Calculated properties

Calculations on Hf4Ni4Ir3Pt5 in Cmmm, No. 65 with r²SCAN yield a heat of formation of -0.85 eV per atom. With r²SCAN, we obtain for Gd2MnOs3 in P6_3/mmc, No. 194 a heat of formation of -0.26 eV per atom.